When Hg substituting for Ga in GaPtSr (space group P63/mmc) (on 1 of 8 sublattice sites) is calculated with r²SCAN, the unit-cell parameter a is 4.385 angstrom, the c is 8.741 angstrom, the average of the 3 shortest interatomic distances from the doping site is 2.726 angstrom and the ΔV/V (per-atom volumes) is 0.467 %.